Computed values

When a top Cd atom (originally bonded to 7 F) carrying 1 TMEDA (TMEDA = tetramethylethylenediamine) on CdF2(111) slab (1.50 nm² surface cell) is calculated with r2SCAN+rVV10, the Bader charge of the Cd atom is 1.48 e, the total Bader charge of the ligands is 0.24 e, the outward displacement of the Cd atom is 0.23 Å, the length of the Cd atom's shortest bond to the surface is 2.34 Å and the number of the Cd atom's remaining bonds to the surface is 7.